At the r2SCAN+rVV10 level, a parallel bilayer of InSe in AbbA AbbA stacking (under a vertical pressure of 0.5 GPa, sites lettered from the bottom, anions in capitals) (remark: not checked against measurements) shows an energy (enthalpy) relative to AbbA BccB stacking of 118.01 meV per unit cell and an interlayer spacing d (between the facing atomic planes) of 3.753 Å.